Computed values

YSbV2O8 [I-4m2] | DFT-LDA | ΔHf -2.69 eV atom⁻¹
CaZnGa3 [I-4m2] | r2SCAN+SOC | ΔHf -0.44 eV atom⁻¹
Sr2GeO4 (strontium orthogermanate) [Fddd] | r2SCAN meta-GGA | ΔHf -2.73 eV atom⁻¹
NbAg [P4/nmm] | revTPSS (remark: doubtful: it includes the strain energy of another functional's geometry) | ΔHf 0.11 eV atom⁻¹
Ta2AlC [R3m] | DFT (PBEsol) | ΔHf -0.57 eV atom⁻¹
HgInI [F-43m] | r2SCAN meta-GGA | ΔHf -0.35 eV atom⁻¹
ZrPdP [P-62m] | vdW-DF-C09 | ΔHf -1.16 eV atom⁻¹
HfMoInN [P-3m1] | r2SCAN meta-GGA | ΔHf -0.60 eV atom⁻¹
Cd3BeSeTe3 [Pmm2] | r2SCAN-L | ΔHf -0.53 eV atom⁻¹
Ga4AlSb5 [I-4m2] | DFT (PBEsol) | ΔHf -0.12 eV atom⁻¹
BeZn2OTe2 [P63mc] | r2SCAN meta-GGA | ΔHf -0.75 eV atom⁻¹
Sc4AsP2Bi [P2/m] | DFT (PBEsol) | ΔHf -1.27 eV atom⁻¹